According to r2SCAN+rVV10 with HSE06 band edges, a C interstitial defect (C_i) in 2H-WS2 (remark: a lower state may be missing) has an ε(0/-1) − E_v of 0.64 eV, an E_c − ε(0/-1) of 0.94 eV, an ε(-1/-2) − E_v of 1.17 eV and an E_c − ε(-1/-2) of 0.41 eV.

At the HSE06 on r2SCAN geometries level, an O atom (bonded to 1 Ga and 2 Zn; 3.16 Å from the defect) at an O vacancy (charge 0; the missing O was bonded to 1 Ga and 3 Zn; nearest metals Zn at 2.1 Å, Zn at 2.1 Å, Zn at 2.5 Å, Ga at 2.6 Å and Ga at 3.1 Å) in amorphous InGaZnO_x (In/Ga/Zn molar ratio 1/3/6) (remark: such values missed their lab check; a learned potential made the glass) shows a ¹⁷O NMR quadrupolar coupling parameter C_Q of 5.99 MHz.